PBE0-D3(BJ)//ωB97X-D3(BJ) gives gaseous ClNO (name: nitrosyl chloride) (remark: not checked against measurements) a VIE of 11.32 eV, an AIE (cation is a loosely bound fragment complex) of 10.71 eV, an EA_v of 1.25 eV, an EA_ad (anion is a loosely bound fragment complex) of 2.11 eV and a negative-ion vertical detachment energy (ion made up of loosely held fragments) of 3.26 eV. DD-r2SCAN gives a V_In center in ZB InP (in its lowest form at each charge) a relaxation volume of the defect with charge -3, electron chemical potential at the VBM of -19.1 Å3, a relaxation volume of the defect with charge -3, electron chemical potential at the CBM of -61.3 Å3, a gradient of formation energy against tensile biaxial strain, (001) plane, charge -3, p-type limit (EF at VBM) of 77 meV/% and a strain coefficient of the formation energy for uniaxial stress along [110], tension positive, charge state q = -3, EF = VBM of 38 meV/%. optB88-vdW//rev-vdW-DF2 predicts that the conversion of IrCl3* + SiH3* into IrCl2* + SiH3Cl* on the Si-terminated IrSi(011) slab (bulk cell with b < a < c) (remark: this method puts whole depositions too far uphill; a bond is so stretched that an adsorbate may be little more than its pieces) has a reaction energy E_rxn, non-interacting separate adsorbates of 0.59 eV. RPBE//rev-vdW-DF2 gives the reaction AlCl2I* → AlClI* + Cl* on Al/Sc-terminated Al3Sc(111) an Ea from the adsorbed reactant of 0.36 eV and an ETS − E(gas-phase reactant) of -0.83 eV. r2SCAN meta-GGA gives a Zn atom (bonded to 4 O; 3.99 Å from the defect) at interstitial H (charge -1; as a hydroxyl; nearest metals Ga at 2.4 Å, Zn at 2.5 Å, Zn at 2.6 Å, Zn at 2.7 Å and Ga at 2.9 Å) in In-Ga-Zn oxide (amorphous, 1:3:6 metal atomic ratio) (remark: not checked against measurements; a learned potential made the glass; metals trap two of the electrons, and in HSE06 such forms are almost never as stable as charge +1; includes a lasting rearrangement of the glass; without the cell's charged background, about 0.2 eV higher per unit of positive charge; with the core hole its sign may differ) an initial-state zinc 1s core-electron binding energy minus its mean value in the film without defects of -0.27 eV and a ΔEB(Zn 1s, initial state) with respect to the same site in the defect-free cell of -0.19 eV. HSE06 ΔSCF on r2SCAN geometries predicts that a Zn atom (with a share of the trapped electrons; neighbours O at 1.92, 2.09 and 2.11 Å; nearest metal Ga at 2.44 Å; 1.77 Å from the defect) at an O vacancy (charge 0; the missing O was bonded to 1 Ga and 2 Zn; nearest metals Ga at 1.4 Å, Zn at 1.8 Å, Zn at 1.9 Å, Ga at 2.9 Å and Ga at 3.0 Å) in non-crystalline InGaZnO4 formed by cooling at 3 kelvin per picosecond (remark: not checked against measurements; a learned potential made the glass) has a Zn 2p chemical shift in binding energy, referenced to the average of all Zn sites in the defect-free film of 0.00 eV. PBEsol + Boltzmann transport gives Cd3In (No. 221) (remark: the same calculation in r2SCAN missed its lab check; the lattice has imaginary phonons at 295 K in one or more functionals) a λ_mfp at 295 K, from ρλ/ρe-ph of 10.6 nm and a current-weighted electron mean free path at 295 K of 10.9 nm. HISS predicts that missing O atom near the interface of amorphous SiO2 with amorphous InGaZnO4 (3.1 Å into the amorphous InGaZnO4 from interface 2, at a site bonded to 1 Ga + 1 In + 1 Zn, Fermi level at the VBM of amorphous InGaZnO4, against O2 molecules) (remark: one site in one model; not converged with the cell's size; a lower structure may be missing; not checked against measurements) has a formation energy, charge state +2 of -2.04 eV. rev-vdW-DF2 gives the reaction SiH3SiHSiH3* → SiH3SiH* + SiH3* on Si/Ti-terminated C54-TiSi2(131) (axes a < b < c) (remark: the saddle has no imaginary mode on a rigid slab; the barrier may be too low, as DFT didn't follow the whole path) a d(Si–Si) at the saddle point for the bond being cleaved of 2.72 Å, a total net Bader charge of the adsorbed species in the TS geometry of -1.06 e and a ΔZPE‡ (forward) of -0.01 eV. ωB97X-D3(BJ) gives gaseous RuI2(CO)2⁺ (doublet, cation of: dicarbonyldiiodoruthenium) a center-to-ligand Ru-I separation of 2.498 Å, a center-to-ligand Ru-C separation of 1.857 Å, a θ_C-Ru-C of 88 degrees, a smallest C–Ru–I valence angle of 96 degrees, a maximum bond angle θ(C-Ru-I) of 97 degrees and a θ_I-Ru-I of 162 degrees. r2SCAN-D4//PBE0-D3(BJ) predicts that the gas-phase reaction Zn(iPr-amd)2 → Zn(iPr-amd) + iPr-amd (iPr-amd: N,N'-diisopropylacetamidinato) (remark: not checked against measurements) has a reaction enthalpy for bond cleavage at 298 K of 355.1 kJ mol⁻¹. ωB97M-V/SMD//B3LYP-D4 predicts that the aqueous cleavage of the Si-N bond of Si(OH)3-N(SiH3)2 (a cluster model of silicon nitride) by water (3 further explicit waters, in pure water, an alternative to the lowest path found, direct path with no adduct) (remark: this method missed its lab check; ωB97M-V's Si-N barriers are far below those from measured etch rates) has an activation free energy at 25 °C (largest rise from the reactants or any earlier minimum) of 110.6 kJ mol⁻¹. rev-vdW-DF2 gives HCl on Pt(111) with one fcc-hollow O per four surface Pt atoms in a (2×2) arrangement (coverage 0.94 per nm², reacted: split into Cl (on Pt) and H (on O), 1 Cl-H bond opened) (remark: not checked against measurements; other products may be lower) a reaction energy for chemisorption from the gas, with reaction at the surface (negative = exothermic) of -0.88 eV. ωB97X-D3(BJ) gives the transition state of the gas-phase reaction MoOF4 + Si(NH2)(OSiH3)3 → MoO(NHSi(OSiH3)3)F3 + HF (singlet path; second reactant: a molecular model of an amino group on oxide; surface modeled: silicon oxynitride) an imag. freq. (abs. value) of 638 cm-1 and a net charge of the first reactant fragment from Hirshfeld population analysis of -0.01 e. r2SCAN+rVV10 gives the reaction BH3(g) + H* → BH2* + H2(g) (exchange with a surface group; the two bonds swap partners) at a surface Si atom on Si(001)-(2×1):H at an in-plane strain of −3.0% (2.22 nm² cell) (remark: not checked against measurements; other bonds change too) an energy change on going from the separated reactants to the separated products of -0.14 eV. r2SCAN+rVV10 predicts that the reaction In-O + H2O → In-OH + H-O of one molecule with one In-O bond in amorphous In2O3 (at one 2.19 Å bond picked as typical, with the attacked In bonded to 6 O, and the leaving O to 4 In at angles of 98°, 106° and 108° to the bond, in the product) (remark: a learned potential made the glass; other bonds change too; the molecule falls apart with no barrier; the attacked bond doesn't fully break) has a leaving-group distance d(In–O_lg) at the attacked In of 2.24 Å, an In–O_mol distance at the attacked In of 2.58 Å, an O(molecule)–H(transferred) distance of 2.98 Å and an internuclear distance r from the migrating H to the leaving-group O of 0.99 Å. a collision-limit estimate on CCSD(T)//PBE0-D3(BJ) gives the gas-phase reaction GeCl2(NCMe) → GeCl2 + MeCN (NCMe: acetonitrile) (remark: not checked against measurements) an upper limit of log10 k∞ (k∞ in s⁻¹) at 200 °C of 11.9 and an upper limit of log10 k∞ (k∞ in s⁻¹) at 300 °C of 12.7. r2SCAN with HSE06 band edges predicts that a Na_Ga center in GaAl7N8 (No. 8) (an ordered alloy, with the pure elements as reservoirs) (remark: not checked against measurements) has a formation energy (EF = Eg/2) of 3.94 eV and a lowest-formation-energy charge state at midgap of -2 e. PBE0-D3(BJ)/SMD//B3LYP-D4 gives rupture of the silicon–carbon bond of the low-k organosilicate model compound Si(OH)3-CH3 by the NH2O⁻ anion in an aqueous medium (3 further explicit waters, etchant at 1 mol/L, associative path) (remark: this method missed its lab check; B3LYP-D4 and ωB97M-V disagree, so the saddle may be misplaced) an activation free energy at 25 °C (largest rise from the reactants or any earlier minimum) of 144.2 kJ mol⁻¹ and a log10 of the pseudo-first-order Eyring rate constant per bond in s⁻¹ at 25 °C and 1 mol/L etchant of -12.5. RPBE predicts that Ge at the coincidence interface of Cu(111) with N-terminated TiN(111) (one solute atom per 0.66 nm², matched at 4:3 surface cells, rotated by 30°, TiN strained by -2.4% and -2.4%) (remark: the same calculation in r2SCAN missed its lab check; an idealized interface, with no sites tried inside the TiN) has an effect of solute on work of separation, per solute atom, Rice-Wang (positive = cohesion-enhancing, negative = embrittling), Cu-side fracture surface carrying the solute of -0.67 eV. r2SCAN meta-GGA predicts that an O atom (bonded to 3 In and 1 Ga; to 2 In and 1 Ga without the defect; 3.31 Å from the defect) at an O vacancy holding two H (charge +2; as one H on metal and a hydroxyl; the missing O was bonded to 3 In and 1 Ga; nearest metals Ga at 1.7 Å, In at 2.3 Å, In at 2.6 Å, In at 2.9 Å and In at 3.3 Å) in In-Ga-Zn oxide (amorphous, 3:1:1 metal atomic ratio) (remark: not checked against measurements; a learned potential made the glass; without the cell's charged background, about 0.2 eV higher per unit of positive charge; with the core hole its sign may differ) has an initial-state oxygen 1s core-electron binding energy minus its mean value in the film without defects of 0.55 eV and a ΔEB(O 1s, initial state) with respect to the same site in the defect-free cell of 0.29 eV. detailed balance with unit sticking on r2SCAN+rVV10//rev-vdW-DF2 gives SiH3OCH3 adsorbate on NbSi2(10-12), Si-terminated (remark: the same calculation in rev-vdW-DF2 missed its lab check on binding energies; some starts fell apart, so it may be short-lived) a desorption rate constant at 200 °C, log10(k/s⁻¹) of 5.0, a desorption rate constant at 300 °C, log10(k/s⁻¹) of 7.3 and a desorption rate constant at 400 °C, log10(k/s⁻¹) of 8.8. LAK on r2SCAN geometries predicts that the R3m phase of InGaZnO4 with aluminum impurities occupying 4% of the zinc lattice sites (4.9×10²⁰ per cm³) (crystal with Ga and Zn in separate layers, periodic array of neutral dopants, at the undoped r2SCAN lattice, no spin-orbit coupling) (remark: not checked against measurements) has a free electrons per dopant of 1. r2SCAN meta-GGA predicts that substitutional Mg at the Al site of the Σ5 (310)[001] symmetric tilt grain boundary in CsCl-type RuAl (substituting for Al 3.2 Å from the boundary plane, one solute atom per 0.84 nm²) (remark: not checked against measurements) has a segregation energy E_seg (zero: solute substituting in bulk RuAl, negative: bound) of -0.25 eV.